At the DFT-r2SCAN level, SrMgCuGa2 (Imm2) shows an elastic stiffness constant C44 of 40.4 GPa, an elastic stiffness constant C55 of 34.6 GPa and an elastic stiffness constant C66 of 30.5 GPa.

At the DFT-r2SCAN level, In₃Au₂PtSc₂Y (No. 38) shows an elastic stiffness constant C11 of 107 GPa, an elastic stiffness constant C12 of 92.4 GPa, an elastic stiffness constant C13 of 90.2 GPa, an elastic stiffness constant C22 of 178 GPa, an elastic stiffness constant C23 of 72.8 GPa and an elastic stiffness constant C33 of 174 GPa.

At the DFT-r2SCAN level, SnAu₃La₂ (No. 25) shows an elastic stiffness constant C11 of 81.9 GPa, an elastic stiffness constant C12 of 56.5 GPa, an elastic stiffness constant C13 of 46.0 GPa, an elastic stiffness constant C22 of 155 GPa, an elastic stiffness constant C23 of 88.3 GPa and an elastic stiffness constant C33 of 145 GPa.

According to DFT-r2SCAN, AlPd₂Y₃ (No. 123) has an elastic stiffness constant C11 of 126 GPa, an elastic stiffness constant C12 of 57.3 GPa, an elastic stiffness constant C13 of 67.9 GPa, an elastic stiffness constant C33 of 103 GPa, an elastic stiffness constant C44 of 36.1 GPa and an elastic stiffness constant C66 of 43.4 GPa.

According to DFT-r2SCAN, YTaPt2Sn2 (Pmn21) has an elastic stiffness constant C11 of 231 GPa, an elastic stiffness constant C12 of 85.4 GPa, an elastic stiffness constant C13 of 98.0 GPa, an elastic stiffness constant C22 of 209 GPa, an elastic stiffness constant C23 of 92.2 GPa and an elastic stiffness constant C33 of 212 GPa.

At the r²SCAN+U level, CoMgO₃ (No. 2) shows an elastic stiffness constant C44 of 99.7 GPa, an elastic stiffness constant C55 of 94.4 GPa, an elastic stiffness constant C66 of 105 GPa, an elastic stiffness constant C14 of 9.2 GPa, an elastic stiffness constant C15 of 3.1 GPa and an elastic stiffness constant C16 of -3.3 GPa.

At the DFT-r2SCAN level, HfNbMo6 (Amm2) shows an elastic stiffness constant C44 of 69.3 GPa, an elastic stiffness constant C55 of 134 GPa and an elastic stiffness constant C66 of 73.6 GPa.

At the DFT-r2SCAN level, Ca4PtAg3 (Pm) shows an elastic stiffness constant C46 of 1.3 GPa.

According to DFT-r2SCAN, Al₂PdRu (No. 123) has an elastic stiffness constant C11 of 327 GPa, an elastic stiffness constant C12 of 146 GPa, an elastic stiffness constant C13 of 118 GPa, an elastic stiffness constant C33 of 336 GPa, an elastic stiffness constant C44 of 101 GPa and an elastic stiffness constant C66 of 125 GPa.

At the DFT-r2SCAN level, Zn₂MgSr₂ (No. 15) shows an elastic stiffness constant C44 of 12.4 GPa, an elastic stiffness constant C55 of 15.4 GPa, an elastic stiffness constant C66 of 9.8 GPa, an elastic stiffness constant C15 of -2.3 GPa, an elastic stiffness constant C25 of -2.5 GPa and an elastic stiffness constant C35 of 4.7 GPa.

At the DFT-r2SCAN level, La2PdCuAs2O2 (P-4m2) shows an elastic stiffness constant C11 of 171 GPa, an elastic stiffness constant C12 of 55.5 GPa, an elastic stiffness constant C13 of 66.2 GPa, an elastic stiffness constant C33 of 98.6 GPa, an elastic stiffness constant C44 of 34.8 GPa and an elastic stiffness constant C66 of 46.7 GPa.

According to DFT-r2SCAN, PdRh₃B₂ (No. 6) has an elastic stiffness constant C46 of 0.0 GPa.

According to DFT-r2SCAN, AgYBaO₃ (No. 11) has an elastic stiffness constant C11 of 111 GPa, an elastic stiffness constant C12 of 65.2 GPa, an elastic stiffness constant C13 of 83.4 GPa, an elastic stiffness constant C22 of 138 GPa, an elastic stiffness constant C23 of 61.9 GPa and an elastic stiffness constant C33 of 164 GPa.

At the DFT-r2SCAN level, KOH·H₂O (No. 14) shows an elastic stiffness constant C44 of 7.9 GPa, an elastic stiffness constant C55 of 17.5 GPa, an elastic stiffness constant C66 of 9.2 GPa, an elastic stiffness constant C15 of -8.5 GPa, an elastic stiffness constant C25 of -0.4 GPa and an elastic stiffness constant C35 of 8.5 GPa.

At the DFT-r2SCAN level, FeBaGe₂ (No. 12) shows an elastic stiffness constant C44 of 25.8 GPa, an elastic stiffness constant C55 of 40.2 GPa, an elastic stiffness constant C66 of 30.8 GPa, an elastic stiffness constant C15 of -2.6 GPa, an elastic stiffness constant C25 of -2.5 GPa and an elastic stiffness constant C35 of 8.7 GPa.

According to DFT-r2SCAN, Ca3Al2 (C2/c) has an elastic stiffness constant C11 of 60.1 GPa, an elastic stiffness constant C12 of 22.8 GPa, an elastic stiffness constant C13 of 22.0 GPa, an elastic stiffness constant C22 of 47.0 GPa, an elastic stiffness constant C23 of 22.8 GPa and an elastic stiffness constant C33 of 67.1 GPa.